First-principles data

We ran PET-OMat-S (machine-learned potential) on LuAgSeTe (R-3m) and found that its VRH shear modulus G is 15.88 GPa, its aggregate Young's modulus Y (VRH) is 43.46 GPa, its single-crystal elastic constant C11 is 72.41 GPa, its single-crystal elastic constant C12 is 52.41 GPa, its single-crystal elastic constant C13 is 42.50 GPa and its single-crystal elastic constant C33 is 76.80 GPa.
We ran N12 on HgAg2SiSe3Te (Cm, no. 8) and found that its DOS within ~0.4 eV of E_F is 0.135 states/eV per atom.
When Al3FeMn2 (P4/mmm, no. 123) is calculated with DFT (LDA), the DOS within ~0.2 eV of E_F is 0.816 states/eV per atom, the spin polarization near E_F is -44.86 % and the largest on-site spin moment is 1.918 μB.
When TaRuAl (P-62m) is calculated with r2SCAN+rVV10, the volume per atom is 15.4 Å^3/atom.
When Cu2PbGeCl6 (R-3) is calculated with MACE-MPA-0 (machine-learned potential), the formation enthalpy is -0.85 eV atom⁻¹.
When Cd2PbRb2Te4 (C2/m, no. 12) is calculated with HLE17, the theoretical lowest direct band-gap energy E_dir is 1.848 eV.
When Ga4BiAs3 (P-43m) is calculated with LC-ωPBE, the theoretical lowest direct band-gap energy E_dir is 4.669 eV.
We ran DFT-r2SCAN on Cu2AgB (R3m) (on the lattice of Pd2AgB) and found that its theoretical energy band gap is 0.00 eV.
When SnRuLu (P4/nmm, no. 129) (same cell size and shape as LaRuSn) is calculated with BEEF-vdW, the DOS within ~0.2 eV of E_F is 0.771 states/eV per atom.
We ran rev-vdW-DF2 on ordered In0.25Al0.5Ga0.25Te0.25Se0.75 (Cm, no. 8) and found that its electron band mass is 0.16 m_e.
We ran PET-OMat-S (machine-learned potential) on Ti2MgC (R3m, no. 160) and found that its formation enthalpy is -0.50 eV atom⁻¹.
We ran DFT-r2SCAN on Cu2Pt3La (P6/mmm, no. 191) (remark: doubtful) and found that its bulk resistivity at room temperature is 22.4 micro-ohm cm.